r²SCAN run on PtPd3Ni4Si8 (Pm), point defect Al(Ni) (10-fold site), substituted fraction x = 1/8 finished: density of states within about 0.4 eV of the Fermi level = 0.291 states/eV per atom
HSE run on LaThPt4Si4 (C2/m) finished: density of states within about 0.4 eV of the Fermi level = 0.414 states/eV per atom
r²SCAN run on Heusler ScCu2Ga (Fm-3m), Hf substituting for Sc, 1 in 8 finished: density of states within about 0.4 eV of the Fermi level = 0.293 states/eV per atom
MS0 run on PtNi3Ge4 (Pm), point defect Cu(Ni) (site 2 of 3), 8.33% Cu substitution finished: density of states within about 0.4 eV of the Fermi level = 0.330 states/eV per atom
LDA run on Ta2NbW5 (Pmm2), neutral point defect V(W) (site 2 of 3), 32 atoms/cell finished: density of states within about 0.4 eV of the Fermi level = 0.867 states/eV per atom
r²SCAN run on Cu4HfZrTe6 (Cm) finished: density of states within about 0.4 eV of the Fermi level = 0.087 states/eV per atom
vdW-DF-cx run on Ba2Au3Ga4Ge (P-4m2), neutral Ge-on-Au antisite (4-fold site), 30-atom cell finished: density of states within about 0.4 eV of the Fermi level = 0.454 states/eV per atom
GGA-PBEsol run on Ti3AlO (Cmcm), neutral point defect V(Ti) (15-fold site), 30 atoms/cell finished: density of states within about 0.4 eV of the Fermi level = 0.634 states/eV per atom
HSE03 run on Y5Ag2In (I4/mcm), point defect Mg(In), substituted fraction x = 1/4 finished: density of states within about 0.4 eV of the Fermi level = 1.022 states/eV per atom
GGA-PBEsol run on Fe6ZnInN2 (Fm-3m), neutral point defect C(i), 40 atoms/cell finished: density of states within about 0.4 eV of the Fermi level = 0.964 states/eV per atom, spin polarisation near the Fermi level = -22.08 %, net spin moment of the cell = 36.79 μB, largest spin moment on one atom = 1.657 μB
r²SCAN run on NbRuCoNi (Pmmm) finished: density of states within about 0.4 eV of the Fermi level = 0.641 states/eV per atom, spin polarisation near the Fermi level = -27.59 %, largest spin moment on one atom = 1.299 μB
LDA run on LaNi2GeN (C2/c), neutral Ge vacancy, 30-atom cell finished: density of states within about 0.4 eV of the Fermi level = 0.706 states/eV per atom